compound & space group & theory & result \\
\hline
AgInGeTe4 & I-4 & r²SCAN+rVV10 & electron effective mass 0.56 m0 \\
La2RhRuO8 & P-1 & r²SCAN & n(Ru 4d) per atom summed over filled states 5.5; DOS-weighted average of E − E_VBM over occupied Ru 4d states -4.37 eV; n(O 2p) per atom summed over filled states 4.7; DOS-weighted average of E − E_VBM over occupied O 2p states -3.00 eV \\
Y3Ru3Al & Cmcm & r²SCAN & n(Y 4d) per atom summed over filled states 1.9; centre of gravity of the occupied Y 4d states with respect to the Fermi energy -2.11 eV; n(Ru 4d) per atom summed over filled states 7.5; centre of gravity of the occupied Ru 4d states with respect to the Fermi energy -2.15 eV; n(Al 3p) per atom summed over filled states 2.1; centre of gravity of the occupied Al 3p states with respect to the Fermi energy -2.64 eV \\
Gd2Ta2O7Cl2 & C2/m & r²SCAN shifted to the HSE06 gap & RI (long-wavelength limit) 2.09; clamped-ion dielectric permittivity ε(∞) 4.36; refractive index at a wavelength of 589 nm 2.13; long-wavelength birefringence 0.028; birefringence Δn at 589 nm 0.035; Abbe no. 35 \\
MgCr2Pd9 & P4/mmm & r²SCAN & net magnetic moment μ 0.00 μ_B/atom \\
Am3Si4 & Immm & r²SCAN & average interband contribution to Im(ε) in the 800–2500 nm range 20 \\
KCu2NbSe4 & Ama2 & r²SCAN+rVV10 & nearest-neighbour bond length d(Cu–Se) 2.41 Å; nearest-neighbour bond length d(Nb–Se) 2.41 Å; nearest-neighbour bond length d(K–Se) 3.39 Å \\
La4Si2Sb & I-42d & r²SCAN & C11 94.2 GPa; C12 28.4 GPa; C13 30.8 GPa; C33 109 GPa; C44 25.5 GPa; C66 23.0 GPa \\
GdIrH6 & R-3m & r²SCAN & V/N 8.5 Å^3/atom \\
SrPtAl4 & Cmcm & r²SCAN & unscreened Drude ħω_p 4.91 eV; smallest principal value of unscreened ħω_p 3.31 eV; lowest bulk plasmon energy 14.36 eV; plasmonic FOM (−Re ε/Im ε) at 633 nm 0.37; solar absorptance at zero transmittance 35 %; daylight transmittance of a 10 nm film 26 % \\
KTlIrF6 & P-31c & r²SCAN & m* of holes parallel to the (001) plane 10 m0; hole mass parallel to the c-axis 20 m0 \\
Am6WO12 & R-3 & r²SCAN & spontaneous magnetization 1.50 T \\
Ba6Ga3O & P2_1 & r²SCAN & C46 -1.6 GPa \\
CaCuIn6 & P4/mmm & r²SCAN & V/N 25.1 Å^3/atom \\
Ba2AlS4 & P-1 & r²SCAN+rVV10 & C44 23.7 GPa; C55 21.6 GPa; C66 18.1 GPa; C14 -1.9 GPa; C15 0.9 GPa; C16 0.6 GPa \\
Ni9SbAs2 & P4/mmm & r²SCAN & V/N 11.7 Å^3/atom \\
Ca3LaPt2 & Pmc2_1 & r²SCAN & DOS(EF) (with SOC) 0.68 per eV per atom; spin-orbit-corrected cohesive energy E_coh 4.20 eV/atom \\
La2ThPN5 & I4/mcm & r²SCAN & ⟨q_Bader⟩(La) 1.89 e; ⟨q_Bader⟩(Th) 2.50 e; ⟨q_Bader⟩(P) 3.50 e; ⟨q_Bader⟩(N) -1.95 e \\
Sc2MgTiN & P4/mmm & r²SCAN & mean Bader basin volume V_Bader of Sc 14.1 Å³; mean Bader basin volume V_Bader of Mg 15.0 Å³; mean Bader basin volume V_Bader of Ti 27.0 Å³; mean Bader basin volume V_Bader of N 14.7 Å³ \\
CsKGeSe3 & C2/m & r²SCAN+rVV10 & ΔHf -1.04 eV/atom \\
RbCrP2Se3S4 & C2 & HSE & computed VBM–CBM gap 2.89 eV \\
V8W & I4/mmm & r²SCAN & DOS(EF) (with SOC) 1.32 per eV per atom; spin-orbit-corrected cohesive energy E_coh 4.98 eV/atom \\
Nb4GeC2S & P-6m2 & r²SCAN & ΔHf -0.77 eV/atom \\
Mg14FeSb & P-6m2 & r²SCAN & DOS(EF) (with SOC) 0.40 per eV per atom \\